Computed values

* ZnInGaO4 (R3m), Zr on Ga's site, ordered model, charge +1, no free-carrier scattering, averaged over directions: r2SCAN + T-matrix and Boltzmann transport (remark: this method missed its lab check on dopants that give free carriers; the defect's scattering is probably a little low; the real, disordered material conducts heat much less well) κ_ph (T = 300 K, n_def = 1 × 10¹⁷ cm⁻³) 24.8 W/m-K, lattice thermal conductivity κ_L (300 K, 1e18 defects/cm³) 24.7 W/m-K, κ_lat(300 K) at a defect concentration of 1×10¹⁹ cm⁻³ 24.6 W/m-K, k_ph (300 K, defect conc. 1e20 cm⁻³) 23.5 W/m-K, κ_L at 300 K with 1 × 10²¹ defects/cm³ 18.0 W/m-K
* cubic boron arsenide, O_{i}, 1 × 10²⁰ neutral defects per cubic centimeter: r2SCAN + T-matrix and Boltzmann transport (remark: this method missed its lab check; rough, as an atom is too loosely held to be harmonic) κ_L (300 K, massless defect, IFC perturbation only) 209 W/m-K